DFT results

DFT (PBE) run on VZr3C4 (Pm-3m, no. 221), -2% (110) biaxial strain finished: density of states within about 0.2 eV of the Fermi energy = 0.341 states/eV per atom
RPBE run on Hf2ZrTaSi4 (Pmm2) finished: density of states within about 0.2 eV of the Fermi energy = 0.443 states/eV per atom